{"compound": "Ir_Al antisite 4.4 Å below the Al/Ir-terminated IrAl(110) surface", "method": "rev-vdW-DF2", "perpendicular height of iridium measured from the outermost atoms of the clean surface [Å]": -4.36, "shift of Ir from its lattice site [Å]": 0.04, "nearest Ir–Ir distance for the Ir atom [Å]": 2.61, "r(Ir–nearest Al) [Å]": 2.95, "net Bader charge of Ir [e]": -0.28, "maximal displacement magnitude among host atoms [Å]": 0.10}
{"compound": "Ir substituting for one Si atom at a depth of 0.6 Å in Co/Si-terminated CoSi(100)", "method": "rev-vdW-DF2", "perpendicular height of iridium measured from the outermost atoms of the clean surface [Å]": -0.64, "shift of Ir from its lattice site [Å]": 0.07, "r(Ir–nearest Co) [Å]": 2.35, "r(Ir–nearest Si) [Å]": 2.61, "net Bader charge of Ir [e]": -0.56, "maximal displacement magnitude among host atoms [Å]": 0.15}